| Compound | Symmetry | Theory | Static birefringence Δn (IPA) | Index of refraction n(λ → ∞) at the independent-particle level |
|---|---|---|---|---|
| Ca3PN | Pnma | r²SCAN+rVV10 with independent particles and HSE06's gap, at long wavelengths | 0.024 | 2.52 |
| RbMg2As2H | I4mm | r²SCAN with independent particles and r²SCAN's gap, at long wavelengths | 0.124 | 2.55 |